Calculated properties

Sr2Hf3O8 (strontium hafnium oxide) (space group C2/m, monoclinic) was studied in PBE0 (remark: without LO-TO splitting), where its top zone-centre optical mode equals 667 1/cm.
MgVO3 (magnesium vanadium oxide) (space group P-1, triclinic) was studied in r2SCAN+U (remark: without LO-TO splitting), where its top zone-centre optical mode equals 730 1/cm.
Within r2SCANh, KHoO2 (potassium holmium oxide) (space group R-3m, rhombohedral) (remark: without LO-TO splitting) is found to have a top zone-centre optical mode of 497 1/cm.
Within r2SCAN0, SrZn2O3 (strontium zinc oxide) (space group Immm, orthorhombic) (remark: without LO-TO splitting) is found to have a top zone-centre optical mode of 610 1/cm.